1. BaVO3Cl (space group Pnma): DSH computed width of the largest electronic gap close to E_F 5.368 eV, computed E_LUMO − E_HOMO 5.368 eV
2. AuAg12Sn3 (space group Amm2), neutral gold antisite on the silver site (Au_Ag) (site 1 of 7), simulation box of 32 atoms: PBEsol density of states within about 0.4 eV of the Fermi energy 0.286 states/eV per atom
3. Ga5Sb3Se3 (space group Pmm2): HSE06 computed electronic band gap 0.9 eV
4. Ca4AgCuN2 (space group Amm2), (110) slab, thickness t = 5.7 Å: HISS (remark: doubtful) electron work function 2.9 eV
5. ordered Cd0.25Hg0.25Zn0.5S (space group Pm), neutral cadmium antisite on the zinc site (Cd_Zn) (site 2 of 2), pure-element reservoirs, 32-atom supercell: AM05 (remark: doubtful: it includes the strain energy of another functional's geometry) energy of formation 0.0 eV
6. ScNi2Al3 (space group P6_3/mmc): r²SCAN cell length a 4.037 Å, c-axis length 12.51 Å
7. Hf2Zr2MoC5 (space group R3m), neutral C vacancy (site 4 of 5), 30-atom cell, from the pure elements: PET-MAD-S 1.6 (machine-learned potential) energy of formation -0.4 eV
8. HfTaAg (space group P4/nmm), (101) slab, thickness t = 12.8 Å: r2SCAN+D3(BJ) electron work function 4.0 eV